First-principles data

Q: What does r2SCAN give for an O atom (bonded to 1 In and 3 Zn; 3.61 Å from the defect) at an O vacancy holding two H (charge +2; as one H on metal and a hydroxyl; the missing O was bonded to 2 In and 2 Zn; nearest metals Zn at 1.7 Å, Zn at 1.9 Å, In at 2.9 Å, In at 3.4 Å and Ga at 3.5 Å) in a-InGaZnO<sub>4</sub> obtained at a quenching rate of 270 K ps⁻¹ (remark: not checked against measurements; a learned potential made the glass; includes a lasting rearrangement of the glass; without the cell's charged background, about 0.2 eV higher per unit of positive charge; with the core hole its sign may differ)?
A: The initial-state O 1s binding-energy shift (relative to its element's mean in the defect-free film) is 0.64 eV and the initial-state O 1s binding-energy shift (relative to the same atom without the defect) is 0.51 eV.

Q: What does r²SCAN+rVV10 on r²SCAN geometries give for an interstitial In in organosilicate glass (SiCOH) where methyl groups number one-third of the Si atoms (averaged over the lowest-energy site in each cell) (remark: not checked against measurements; the glass is a bond-switching model)?
A: The transition level above valence band (+1/0) is 4.46 eV.

Q: What does RPBE give for the Σ43 (335)[1-10] symmetric tilt grain boundary in rock-salt TiN (remark: not checked against measurements)?
A: The grain boundary energy is 2.268 J/m².

Task: estimate the r2SCAN result for a C-on-Si antisite adjacent to P incorporated on the Si sublattice in 4H-SiC (4H polytype, charge +1, on the Si site with 4 C at 1.88 to 1.89 Å, atom: Si with 4 C at 1.88 to 1.95 Å, 3.1 Å from the defect).
Answer: Bader charge of Si (ground state) 2.72 e and change in the Bader charge of Si (from the perfect crystal) -0.02 e

Q: What does DD-r²SCAN give for N on P's site next to a vacancy of P in zinc-blende GaP (F-43m) (in its lowest form at each charge) (remark: not checked against measurements)?
A: The lowest principal value of the elastic dipole (positive if it expands the crystal) (charge -1, Fermi level at the valence band top) is -29.1 eV, the middle principal value of the elastic dipole (positive if it expands the crystal) (charge -1, Fermi level at the valence band top) is -27.7 eV and the highest principal value of the elastic dipole (positive if it expands the crystal) (charge -1, Fermi level at the valence band top) is -11.7 eV.

Task: estimate the r²SCAN+rVV10 on r²SCAN geometries result for one impact of a neutral 15 eV Ar atom on Cl-Si(100)(2×1) with one Si-Cl bond on each dimer atom (incident along the normal, aimed at a point 0.1 Å from the middle of the widest gap between the top atoms, on a line that passes 1.90 Å from Si 1.2 Å below the top and 0.15 Å from Si 2.5 Å below the top, slab at 0 K, at the moment of the greatest force on the projectile) (remark: not checked against measurements; one trajectory, not a mean).
Answer: potential energy (relative to the slab at rest and the projectile far away) 9.17 eV

Q: What does r²SCAN ΔSCF on r²SCAN+rVV10 geometries give for a C atom (in C4H12N2Sn; bonded to 3 H and N; C-N 1.44 Å) of the adsorbed product of the step O-Sn(NMe2)3* + H → O-Sn(NMe2)2* + HNMe2 (earlier: Sn(NMe2)4 binds at O-H and loses NMe2 as HNMe2) on α-cristobalite SiO2(101) with 4.9 single silanols per nm² (coverage 0.61 per nm²) (remark: its lab check passed, but had no case like this; the product may have lower forms)?
A: The core-level C 1s binding energy (from the vacuum level of the adsorbate-free surface, calibrated to one measured line) is 291.55 eV.

Task: estimate the rev-vdW-DF2 result for CHCHCHCHCHO* → CHCHCHCHCO* + H* on Co(0001) (remark: this method missed its lab check).
Answer: activation barrier from the adsorbed reactant 0.27 eV

Q: What does rev-vdW-DF2 give for atomic Co adsorbed on Si-terminated CoSi2(111) precovered with 16.1 Si per nm² (in-plane cell area 1.12 nm²)?
A: The shortest bond from adsorbate Co to surface Si is 2.23 Å.

Q: What does HSE06 (partly with r²SCAN force constants) + T-matrix and Boltzmann transport give for W at an interstitial site in wurtzite AlN (P6<sub>3</sub>mc) (uncharged defects, mean over crystal directions) (remark: the same calculation in r2SCAN missed its lab check; from a small supercell, whose images affect the defect strongly)?
A: The lattice thermal conductivity at 300 K (1e17 defects/cm³) is 338 W/(m K), the lattice thermal conductivity at 300 K (1e18 defects/cm³) is 318 W/(m K), the lattice thermal conductivity at 300 K (1e19 defects/cm³) is 221 W/(m K) and the lattice thermal conductivity at 300 K (1e20 defects/cm³) is 81.2 W/(m K).

Q: What does PBE0-D3(BJ)//ωB97X-D3(BJ) give for the reactant complex for gas-phase oxidative addition of H2O to Mo(CO)5 to give MoH(OH)(CO)5 (S = 0) (remark: not checked against measurements)?
A: The enthalpy at 298 K relative to the separated reactants is -74.7 kJ/mol.

Q: What does LAK + Boltzmann transport with a constant mean free path give for Y3InC (Pm-3m) (r2SCAN structure) (remark: the same calculation in r2SCAN missed its lab check; its Fermi surface is small, so slight doping could change this greatly)?
A: The ordinary weak-field Hall coefficient at 295 K (negative if electron-like) is -159 ×10⁻¹⁰ m³/C.

Task: estimate the r2SCAN result for a Ga atom (neighbours O at 1.81, 1.84, 1.85 and 1.86 Å; nearest metal Ga at 3.05 Å; 4.64 Å from the defect) at an O vacancy (charge +1; the missing O was bonded to 2 Ga and 1 Zn; nearest metals Zn at 1.5 Å, Ga at 1.8 Å, Ga at 3.0 Å, Ga at 3.1 Å and Ga at 3.3 Å) in amorphous gallium zinc oxide with an atomic Ga:Zn ratio of 1:1 (remark: a learned potential made the glass; this form is never the stable one in HSE06).
Answer: net s spin on the atom (in its PAW sphere) 0.001 electrons, net p spin on the atom (in its PAW sphere) 0.001 electrons and net d spin on the atom (in its PAW sphere) 0.000 electrons

Task: estimate the rev-vdW-DF2 result for As in place of one Ni atom 0.5 Å below the Ni/Si-terminated NiSi(111) surface (axes b < a < c, As relaxes off the site) (remark: this method missed its lab check on pure metals).
Answer: substitution energy (As taken from gaseous AsH3 minus 3/2 H2, Ni returned to ferromagnetic solid Ni) -0.12 eV

Q: What does r²SCAN+SOC + Boltzmann transport with a constant mean free path give for La<sub>3</sub>Al (Pm-3m) (r²SCAN geometry) (remark: not checked against measurements; the lattice has imaginary phonons at 295 K in one or more functionals)?
A: The transverse orbital magnetoresistance Δρ/ρ (averaged over three axes, with field times mean free path at 100 T nm) is 1.7 %, the transverse orbital magnetoresistance Δρ/ρ (averaged over three axes, with field times mean free path at 1000 T nm) is 40 %, the longitudinal orbital magnetoresistance Δρ/ρ (averaged over three axes, with field times mean free path at 100 T nm) is 1.3 % and the longitudinal orbital magnetoresistance Δρ/ρ (averaged over three axes, with field times mean free path at 1000 T nm) is 30 %.

Q: What does r²SCAN+rVV10//rev-vdW-DF2 give for the reaction Al(Me-amd)(CH3)2* → Al(CH3)2* + Me-amd* on Cu(111) (Me-amd: N,N'-dimethylacetamidinate) (remark: the same calculation in rev-vdW-DF2 missed its lab check; the top lies below the separated reactants or products)?
A: The activation barrier from the adsorbed reactant is 0.57 eV and the energy of the transition state relative to the gas-phase reactant is -0.82 eV.